Computed values

Formula & Symmetry & Theory & Lattice parameter a [Å] & c-axis length [Å] \\
\hline
Ba$_2$HfMnO$_6$ & P4/mmm, tetragonal & PBE+U & 4.141 & 8.074 \\